First-principles data

[DFT (r2SCAN)] AlMn [P4/nmm]: reflectivity for light of wavelength 450 nm = 48 %, reflectivity for light of wavelength 550 nm = 52 %, reflectivity for light of wavelength 633 nm = 58 %, reflectivity for light of wavelength 650 nm = 59 %
[DFT (r2SCAN)] Co₃SiTi₂ [P6₃/mmc]: reflectivity for light of wavelength 450 nm = 60 %, reflectivity for light of wavelength 550 nm = 57 %, reflectivity for light of wavelength 633 nm = 55 %, reflectivity for light of wavelength 650 nm = 55 %
[DFT (r2SCAN)] Ca3ScIn12 [P4/mmm]: reflectivity for light of wavelength 450 nm = 75 %, reflectivity for light of wavelength 550 nm = 80 %, reflectivity for light of wavelength 633 nm = 81 %, reflectivity for light of wavelength 650 nm = 81 %
[DFT (r2SCAN)] LaPtY [P4/nmm]: reflectivity for light of wavelength 450 nm = 41 %, reflectivity for light of wavelength 550 nm = 55 %, reflectivity for light of wavelength 633 nm = 57 %, reflectivity for light of wavelength 650 nm = 57 %
[DFT (r2SCAN)] AlMgPd [Imma]: reflectivity for light of wavelength 450 nm = 55 %, reflectivity for light of wavelength 550 nm = 60 %, reflectivity for light of wavelength 633 nm = 62 %, reflectivity for light of wavelength 650 nm = 61 %
[DFT (r2SCAN)] Co₆MgP₄ [P-6m2]: reflectivity for light of wavelength 450 nm = 43 %, reflectivity for light of wavelength 550 nm = 49 %, reflectivity for light of wavelength 633 nm = 51 %, reflectivity for light of wavelength 650 nm = 51 %
[DFT (r2SCAN)] Al₃Ca₃RhSi₂ [P-62m]: reflectivity for light of wavelength 450 nm = 43 %, reflectivity for light of wavelength 550 nm = 50 %, reflectivity for light of wavelength 633 nm = 47 %, reflectivity for light of wavelength 650 nm = 46 %
[DFT (r2SCAN)] ScNiSi2 [Immm]: reflectivity for light of wavelength 450 nm = 49 %, reflectivity for light of wavelength 550 nm = 50 %, reflectivity for light of wavelength 633 nm = 48 %, reflectivity for light of wavelength 650 nm = 48 %
[DFT (r2SCAN)] AgPd₈Sn₂ [Immm]: reflectivity for light of wavelength 450 nm = 56 %, reflectivity for light of wavelength 550 nm = 60 %, reflectivity for light of wavelength 633 nm = 63 %, reflectivity for light of wavelength 650 nm = 63 %
[DFT (r2SCAN)] Nb4AuGeC2 [P-6m2]: reflectivity for light of wavelength 450 nm = 48 %, reflectivity for light of wavelength 550 nm = 47 %, reflectivity for light of wavelength 633 nm = 55 %, reflectivity for light of wavelength 650 nm = 55 %
[DFT (r2SCAN)] AlPdSc [P-62m]: reflectivity for light of wavelength 450 nm = 53 %, reflectivity for light of wavelength 550 nm = 61 %, reflectivity for light of wavelength 633 nm = 60 %, reflectivity for light of wavelength 650 nm = 58 %
[DFT (r2SCAN)] InSiZr₄ [P4/mcc]: reflectivity for light of wavelength 450 nm = 44 %, reflectivity for light of wavelength 550 nm = 51 %, reflectivity for light of wavelength 633 nm = 56 %, reflectivity for light of wavelength 650 nm = 56 %
[DFT (r2SCAN)] ordered Ba₀.₅Sr₀.₅AgO₂ [I4/mmm]: reflectivity for light of wavelength 450 nm = 14 %, reflectivity for light of wavelength 550 nm = 24 %, reflectivity for light of wavelength 633 nm = 43 %, reflectivity for light of wavelength 650 nm = 46 %
[DFT (r2SCAN)] MoMnInC [P-3m1]: reflectivity for light of wavelength 450 nm = 44 %, reflectivity for light of wavelength 550 nm = 51 %, reflectivity for light of wavelength 633 nm = 53 %, reflectivity for light of wavelength 650 nm = 53 %
[DFT (r2SCAN)] AgBaPd₂ [R-3m]: reflectivity for light of wavelength 450 nm = 43 %, reflectivity for light of wavelength 550 nm = 40 %, reflectivity for light of wavelength 633 nm = 48 %, reflectivity for light of wavelength 650 nm = 49 %
[DFT (r2SCAN)] HfGe2 [Cmcm]: reflectivity for light of wavelength 450 nm = 53 %, reflectivity for light of wavelength 550 nm = 56 %, reflectivity for light of wavelength 633 nm = 57 %, reflectivity for light of wavelength 650 nm = 58 %